Computed values

1. orthorhombic InPb2VO6 (space group #38): LDA harmonic average of the effective mass of holes over crystal directions 0.581 m_0
2. tetragonal Fe2Co2Ni3 (space group #107): PBE magnetic moment per atom 1.45 Bohr magnetons per atom
3. orthorhombic Ba2TiPbO6 (space group #38), +1.5% biaxial strain in the (001) plane: PBE E_strained − E_unstrained 4.440 meV/atom, mean in-plane normal stress in the tension-positive convention 3.171 GPa
4. Rb2Mg2SbBi (space group P4mm): PBE stiffness matrix element C13 10.59 GPa, stiffness matrix element C33 25.05 GPa, stiffness matrix element C44 9.28 GPa